First-principles data

r²SCAN predicts that GaZnSc4 (space group #11) has a R(450 nm) of 47 %, a R(550 nm) of 50 %, a R(633 nm) of 53 % and a R(650 nm) of 53 %.

r²SCAN predicts that GaNbScC (space group #187) has a L* (CIELAB colour) of 77, a color coordinate a* of 1, a b* value of 3 and a chroma (C*_ab) of 4.

r²SCAN predicts that Rh5Zr3 (space group #63) has a closest Zr–Rh contact distance of 2.59 Å and a smallest rhodium–rhodium separation d_min of 2.79 Å.

r²SCAN gives TaPdAl2 (space group P4/mmm) a magnitude of e²qQ/h at the Pd site of 100 MHz, a highest Pd NQR frequency of 30.0 MHz, an electric field gradient V_zz at Al of -1.03 ×10²¹ V/m², a (V_xx − V_yy)/V_zz at the Al site of 0.00, a magnitude of e²qQ/h at the Al site of 3.66 MHz and a highest Al NQR frequency of 1.10 MHz.